At the r2SCAN+rVV10 level, rock salt Ga0.75Sc0.25N with B on 8.33% of the cation sites (stress-free, one quasi-random Ga32Sc12B4N48 cell) shows an effective coordination number of N of 4.0 and a mean bond length of N of 1.951 Å.
At the HSE06 hybrid DFT level, interstitial Co in anatase TiO2 (I41/amd) (in the lowest form on its migration path) (remark: a rival form or path lies close; not checked against measurements) shows a relaxation volume (charge +3, Fermi level at the valence band top) of 10.4 Å³ and a relaxation volume (charge +3, Fermi level at the conduction band bottom) of 9.7 Å³.
At the B2GP-PLYP-D3(BJ)//ωB97X-D3(BJ) level, H atom loss from gaseous MgH(OH) to form Mg(OH) (remark: not checked against measurements) shows a bond dissociation energy at 0 K of 2.86 eV.
According to HSE06 ΔSCF on r2SCAN+rVV10 geometries, a C atom (bonded to 3 H and C) of intact adsorbed EtCOOH on a-HfO₂ functionalized with OH at 6.7 groups/nm² (adsorbed at a surface density of 0.84 × 10¹⁴ per cm²) (remark: not checked against measurements; one small patch, and a learned potential made the glass) has a core-level C 1s binding-energy shift (relative to C bonded to 3 H and C in gaseous EtCOOH) of -0.73 eV.
According to HSE06 + Boltzmann transport with a constant mean free path, InLuRh (No. 62) (geometry optimized at the r²SCAN level, axis convention b < a < c) (remark: the same calculation in r2SCAN missed its lab check; so anisotropic that a polycrystal's value can lie far from the mean) has an apparent carrier density from the size of the mean Hall coefficient at 295 K of 1.87 ×10²² cm⁻³ and a Hall mobility at 295 K per nm of mean free path of 1.89 cm²/(V s).
At the r2SCAN with HSE06 band edges level, a substitutional silver impurity at the tin site in rutile tin dioxide (No. 136) (under the most favourable growth conditions for the dopant, Δμ_Ag = 0 eV and Δμ_Sn = -3.41 eV relative to the elemental phases) (remark: not checked against measurements) shows a formation energy with Fermi level at valence band top (charge +1) of 2.56 eV, a formation energy with Fermi level at valence band top (charge 0) of 3.76 eV, a formation energy with Fermi level at valence band top (charge -1) of 5.58 eV, a formation energy with Fermi level at valence band top (charge -2) of 8.80 eV and a formation energy with Fermi level in mid gap of 3.76 eV.
At the r2SCAN+rVV10 level, the reaction Si-CH3 + H2O → Si-OH + CH4 of one molecule with one Si-CH3 bond in organosilicate glass (SiCOH) with two methyl groups to three Si (modelled as Si27C18O45H54) (at one 1.84 Å bond picked as typical, with the attacked Si bonded to 3 O and 1 C, and the leaving C to 3 H and 1 Si at angles of 110°, 111° and 111° to the bond, at the transition state) (remark: the glass is a bond-switching model) shows a Bader charge of the attacked Si of 3.20 e, a Bader charge of the leaving C of -0.58 e, a Bader charge of the molecule's O of -1.40 e and a Bader charge of the transferred H of 0.56 e.
According to HSE06 ΔSCF on r2SCAN+rVV10 geometries, a C atom (in C2H3O; bonded to O and C, and to N of the surface) of reacted acetic acid (split into C2H3O (on N and Si) and OH (on Si)) on bare (0001) β-Si₃N₄ (adsorbed at a surface density of 0.67 × 10¹⁴ per cm²) (remark: its lab check passed, but had no case like this; the surface is metastable, as it has a lower form; other products may be lower; less sure, as electrons probably drifted into a level that the hole pulls down) has a core-level C 1s binding energy (from the vacuum level of the adsorbate-free surface, calibrated to one measured line) of 294.45 eV.
According to HSE06 ΔSCF, an N atom (bonded to 3 Ga at 1.87 to 1.88 Å; 3.6 Å from the defect's centre; 0.8 Å into the Al0.25Ga0.75N from the interface at the N face (000-1) of Al0.25Ga0.75N) at a Si dangling bond (backed by three N) (charge 0; spin moment 1 μB; 1.0 Å into the amorphous Si3N4 from the interface at the N face (000-1) of Al0.25Ga0.75N) in a stack of Si3N4 on the polar faces of Al0.25Ga0.75N (remark: atoms' shifts narrowly missed their lab check; one small model of the interface; the mean of any spin-split line) has a core-level N 1s binding-energy shift (relative to the mean line inside the Al0.25Ga0.75N without the defect) of -0.77 eV.
At the PBE0-D3(BJ)//ωB97X-D3(BJ) level, gaseous FeCpH(CO)2 (name: dicarbonyl(cyclopentadienyl)hydridoiron) (remark: not checked against measurements; the double hybrid and the other functionals disagree) shows an adiabatic electron affinity of 0.22 eV.
According to rev-vdW-DF2 with HSE06 band edges, a substitutional carbon impurity at the silicon site in alpha-quartz silica (using elemental reference phases for the atomic chemical potentials) (remark: not checked against measurements) has a formation energy with Fermi level in mid gap of 6.36 eV and a most stable charge with Fermi level in mid gap of 0.00 e.
According to B3LYP-D4/C-PCM, the first intermediate in the aqueous cleavage of the Si-Si bond of SiH2(OH)-SiH2SiH3 (a cluster model of silicon) by OH⁻ (3 further explicit waters, etchant at 1 mol/L, associative path; at this point: adduct) has a Si-Si distance (bond to the leaving group) of 2.376 Å.